Calculated properties

Within PBEsol, InAl2As2P (P3m1, trigonal) (remark: without LO-TO splitting) is found to have a maximum zone-center phonon frequency (no LO-TO splitting) of 381 cm^-1.
InB3N4 (Cm, monoclinic) ((001) plane strained biaxially by +1%) was studied in SevenNet-l3i5 (machine-learned potential), where its volume per atom equals 9 Å^3/atom.
Within PBEsol, MgLaAuP2 (P3m1, trigonal) is found to have an elastic-constant Debye temperature TD of 304.7 K.
Within PET-OMat-S (machine-learned potential), CaSnP2 (I-42d, tetragonal) is found to have a volume per atom of 27 Å^3/atom.
Ti3MoRu4 (Pmmm, orthorhombic) was studied in PBEsol, where its near-Fermi-level density of states (DOS, window half-width ≈ 0.2 eV) equals 0.834 states/eV per atom, its arithmetic mean of the Voigt and Reuss shear moduli equals 91.60 GPa, its VRH-averaged elastic modulus E equals 244.8 GPa, its Hill-averaged Poisson ratio equals 0.336, its aggregate compressional wave velocity VP equals 6.288 km s⁻¹ and its speed of sound (shear waves, polycrystal) equals 3.123 km s⁻¹.
Within PET-OMat-S (machine-learned potential), CaPdRhGe2 (I-4m2, tetragonal) (remark: without LO-TO splitting) is found to have a maximum zone-center phonon frequency (no LO-TO splitting) of 225 cm^-1.
SnGe2Si2C (P1) was studied in PBEsol, where its volume per atom equals 19 Å^3/atom.
zinc sulfide (P63mc, hexagonal) (external pressure of 2.5 GPa) was studied in r2SCAN, where its static k value equals 8. Experiment gives ZnS (phase not stated) at ambient pressure a static permittivity of 8.32.
Within r²SCAN+D3(BJ), SnPtS2Se2 (P-3m1, trigonal) ((0001) plane strained biaxially by -2%) is found to have a lowest zone-centre optic mode frequency (negative when imaginary) of 23.32 cm^-1.
W2Mo4Co3Ru (Amm2, orthorhombic) was studied in r2SCAN (remark: doubtful: two programs disagree under PBEsol), where its magnetic moment per atom equals 0.5 μB per atom.
Within PBEsol, Ir2PdIn2Ga (I4mm, tetragonal) is found to have a B0 of 183 GPa.
CoSi (Pnma) (+1.2% biaxial strain in the (001) plane) was studied in r2SCAN, where its near-Fermi-level density of states (DOS, window half-width ≈ 0.2 eV) equals 0.557 states/eV per atom, its total energy per atom referenced to zero strain equals 3.799 meV/atom and its average in-plane stress (tensile positive) equals 4.256 GPa.